Calculated properties

ordered Mg₀.₇₅Cd₀.₂₅Te (P-43m), tin on the magnesium site (Sn_Mg), an ordered alloy; DD-RSH-CAM; zero-phonon energy for electron capture at a centre of charge +1 1.73 eV; E_rel (e⁻ capture at q = +1) 0.38 eV; mean phonon energy ħω for electron capture at q = +1 19 meV; Huang–Rhys factor S (lower bound, electron capture, q = +1) 19.4; classical barrier for nonradiative electron capture in the +1 charge state 1.22 eV; photoluminescence peak energy for radiative recombination of a conduction-band electron with the defect in charge state +1 1.36 eV
wurtzite AlN (P63mc), Sc on Al's site next to a vacancy of N, charge -2, spin 1/2, about C1 symmetry, nucleus: Al with 4 N at 1.86 to 1.90 Å, 5.27 Å from the atom with the most spin; DD-PBE0 on HSE06 geometries (remark: the isotropic part lacks core polarization); isotropic component of the aluminum-27 hyperfine interaction 28.4 MHz; ²⁷Al anisotropic hyperfine constant b (A∥ = a + 2b) 1.87 MHz
(CH₃)₂NNH₂(ads) → CH₃N(CH₂)NH₂(ads) + H(ads) on Mo(110) at a N(CH₃)₂ precoverage of 4.5 nm⁻², 1.12 nm² cell; harmonic transition-state theory on optB88-vdW//rev-vdW-DF2 (remark: the same calculation in rev-vdW-DF2 missed its lab check on clean surfaces' barriers; the barrier may be too high, as the path starts above the reactants' lowest state; the layer rearranges into a higher form than its reference, and a lower one may exist; may be too fast, as any rise to the separated fragments isn't counted); log10 of the reactive sticking coefficient at 300 °C, neglecting site blocking by the layer -7.9
gaseous PdH(hfac)⁻, anion of: (hexafluoroacetylacetonato)hydridopalladium; ωB97M-V//ωB97X-D3(BJ); spin multiplicity of the ground state 2
GeS₂ (amorphous), reaction Ge-S + H2S → Ge-SH + H-S of one molecule with one Ge-S bond, at one 2.15 Å bond picked for a low transition state, with the attacked Ge bonded to 3 S, and the leaving S to 2 Ge at an angle of 105° to the bond; rev-vdW-DF2 on r2SCAN+rVV10 geometries (remark: barely checked against measurements; a learned potential made the glass; probably about 0.2 eV too low, to judge by coupled cluster on molecules; the attacked bond doesn't fully break); transition state energy ETS (referenced to the free gas and pristine glass) -0.24 eV; ΔE‡ relative to the molecule's lowest minimum beside the bond 0.78 eV
beta-Si₃N₄ (0001) (clean surface), O atom (bonded to C, and to Si of the surface; one of 2 alike) of intact adsorbed CoCp(CO)2, coverage 0.67 per nm²; r2SCAN ΔSCF on r2SCAN+rVV10 geometries (remark: its lab check passed, but had no case like this; the surface is metastable, as it has a lower form); O 1s binding energy (referenced to the vacuum level of the adsorbate-free surface, calibrated to one measured line) 537.94 eV
Mg in place of one Sc atom in the top plane of the Sc-terminated ScSi(010) surface, axes c < a < b; RPBE on rescaled rev-vdW-DF2 geometries (remark: the same calculation in rev-vdW-DF2 missed its lab check on pure metals; reference state: run without spin, though it may be magnetic); impurity segregation energy, E(this site) − E(same site type 4.8 Å deep) -0.48 eV
WSe₂ 6-layer with stacking sequence AbA/BcB/CaC/BcB/AbA/BcB, sites lettered from the bottom, anions in capitals; rev-vdW-DF2 (remark: not checked against measurements; sensitive to the choice of valence shells); interlayer E_bind (per interface) 22.49 meV/Å²
beta-Ga₂O₃, complex of zinc on the gallium site and lithium on the gallium site (Zn_Ga–Li_Ga), in its lowest form at each charge; DFT-HSE06 (remark: the pair may not be bound; the supercell may bias an open shell's anisotropy; not checked against measurements); algebraically smallest eigenvalue of Pij, the elastic dipole tensor, in the -2 charge state with EF at the valence-band edge (positive if the crystal expands) 6.1 eV; middle eigenvalue of the elastic dipole tensor, charge state -2, EF at the valence band maximum (positive for lattice expansion) 7.8 eV; P1 in the -2 charge state for EF = Ev (elastic dipole principal values ordered P1 ≥ P2 ≥ P3, positive for dilatation of the crystal) 8.4 eV
monoclinic HfO₂ (P2₁/c), complex of niobium on the hafnium site and calcium on the hafnium site (Nb_Hf–Ca_Hf), in its lowest form at each charge; DFT-HSE06 (remark: the pair may not be bound; the supercell may bias an open shell's anisotropy; not checked against measurements); Fermi level above EV at which the stable charge state changes between -2 and -3, for a hydrostatic volume change of -1.5% 5.149 eV; Fermi level above EV at which the stable charge state changes between -2 and -3, for a hydrostatic volume change of +1.5% 4.960 eV; thermodynamic transition level ε(-2/-3) relative to the valence band maximum under -2% biaxial strain in the (001) plane 5.245 eV; thermodynamic transition level ε(-2/-3) relative to the valence band maximum under +2% biaxial strain in the (001) plane 4.880 eV; defect level E(-2/-3) − Ev, uniaxially stressed along [100] to -1% strain 5.104 eV; defect level E(-2/-3) − Ev, uniaxially stressed along [100] to +1% strain 4.988 eV
amorphous In-Ga-Zn-O (In:Ga:Zn = 1:3:6), O atom (bonded to 3 Ga; 3.06 Å from the defect) at an O vacancy (charge +2; the missing O was bonded to 1 Ga and 3 Zn; nearest metals Ga at 2.0 Å, Zn at 2.1 Å, Zn at 2.7 Å, Zn at 2.8 Å and Ga at 3.4 Å); DFT-r2SCAN (remark: such values missed their lab check; a learned potential made the glass); ¹⁷O quadrupole coupling constant (C_Q) 4.09 MHz; quadrupolar asymmetry parameter ηQ 0.48
diffusion of the interstitial H along the Σ9 (221)[1-10] symmetric tilt grain boundary in fluorite CoSi2; DFT-r2SCAN (remark: not checked against measurements); [1-10] migration barrier 0.65 eV; [11-4] migration barrier 0.89 eV; excess migration barrier over bulk for the easiest direction 0.45 eV; migration barrier in the easiest direction minus the bulk's, plus the segregation energy -0.25 eV
zinc-blende CdTe (F-43m), Cu on Cd's site, charge -1, atom: Te with 1 Cu at 2.61 Å and 3 Cd at 2.82 Å, 2.6 Å from the defect; HSE06 ΔSCF on r2SCAN geometries (remark: such values missed their lab check, which had only other elements); Te 3d XPS chemical shift relative to the defect-free host -0.44 eV
hydroxylated α-Al₂O₃(0001) surface with 15.3 bridging OH groups per nm², band of the rock of CH3 bonded to Si (mixed with the bend of OH bonded to two Al; the highest in wavenumber of 3 such; 3 modes per cell) at the reacting site before the step O-SiMe3* + AlMe3 → O-AlMe2* + SiMe4 (earlier: SiMe3(NMe2) binds at O-H and loses NMe2 as HNMe2), 1.4 nm² cell; r2SCAN+rVV10 (remark: such values missed their lab check in r2SCAN+rVV10); intensity-weighted mean harmonic frequency 841 cm-1; harmonic freq. (deuterated, H → D) 711 cm-1
hydroxyl-covered hexagonal La₂O₃(0001) bearing 10.0 OH groups per square nanometer, Al atom (in C3H8AlO2; bonded to 2 O, and to 2 O of the surface) of the adsorbed product of the step O-AlMe(OiPr)* + H2O → O-Al(OH)(OiPr)* + CH4 (earlier: AlMe2(OiPr) monomer binds at O-H and loses Me as CH4), coverage 0.83 per nm²; r2SCAN ΔSCF on r2SCAN+rVV10 geometries (remark: not checked against measurements; one of several forms of this termination; the surface is metastable, as it has a lower form; the product may have lower forms; a little less sure, as it converged slowly); Al 2p3/2 binding energy shift vs. gaseous dimethylaluminum isopropoxide (reference Al bonded to O and 2 C) -2.22 eV; final-state effect on the Al 2p3/2 binding-energy shift with respect to Al bonded to O and 2 C in gaseous dimethylaluminum isopropoxide -1.00 eV
elementary step Si₂H₆* → SiH₃SiH₂* + H* on the Si termination of tetragonal WSi₂(112) at 16.9 nm⁻² F precoverage, 1.24 nm² cell; r2SCAN+rVV10//rev-vdW-DF2 (remark: the same calculation in rev-vdW-DF2 missed its lab check on clean surfaces' barriers; the surface itself rearranges; the layer rearranges into a lower form than its reference; the layer has a lower arrangement that the search missed; counts from the reactant's rearranged layer; the top may be too high, as its layer is in a higher form than the reactant's; may include a further rebuilding of the surface); Ea from the adsorbed reactant 1.40 eV; reverse barrier referenced to the products adsorbed separately 1.21 eV